Calculated properties

formula  space group  theory  result
AlGa$_2$Pd$_4$Y  R-3m, no. 166  DFT (r2SCAN)  minimum Pd–Al interatomic distance 2.45 Å; minimum Pd–Ga interatomic distance 2.52 Å; minimum Y–Pd interatomic distance 3.02 Å
VBiO$_4$  Pnna, no. 52  r2SCAN shifted to the HSE06 gap  direct absorption onset at α = 1 μm⁻¹ 3.54 eV; calculated E$_{onset}$ − E$_g$ 0.21 eV; direct absorption onset at α = 10 μm⁻¹ 3.78 eV; direct contribution to the absorption coefficient at 589 nm 0.00 per μm; limiting efficiency of a 0.5-micrometre-thick solar cell based on the direct absorption spectrum 1.0 %